Simulation summary

Q: What does r2SCAN give for CoNi₇ [Fm-3m]?
A: The E_f is 0.00 eV/atom.

Q: What does r2SCAN give for Ti₃VN₄ [P6₃/mmc] (NSP calculation)?
A: The E_f is -1.72 eV/atom.

Q: What does r2SCAN give for Sc₅Si₂ [C2/m]?
A: The E_f is -0.46 eV/atom.

Q: What does r2SCAN give for CaCSbF [Pm]?
A: The E_f is -1.80 eV/atom.